First-principles data

3C-SiC [F-43m], Mg on Si's site, 3C polytype, charge +1, spin 3/2, about Td symmetry, nucleus: Si with 4 C at 1.88 to 1.89 Å, 3.58 Å from the atom with the most spin, mean of 6 alike by DD-PBE0 on HSE06 geometries (remark: the isotropic part lacks core polarization) -> ²⁹Si isotropic hyperfine coupling constant 0.61 MHz, ²⁹Si dipolar hyperfine coupling T (A∥ = a_iso + 2T) -0.11 MHz
diamond cubic Si [Fd-3m], Au on Si's site next to interstitial Cr, charge -1, spin 2, about Cs symmetry, nucleus: Si with 4 Si at 2.32 to 2.42 Å and 1 Cr at 2.51 Å, 2.51 Å from the atom with the most spin by PBEsol on HSE06 geometries (remark: not a gapped ground state in this method; sensitive to the k-mesh; the isotropic part lacks core polarization) -> ²⁹Si isotropic hyperfine coupling constant 5.95 MHz, ²⁹Si dipolar hyperfine coupling T (A∥ = a_iso + 2T) 1.29 MHz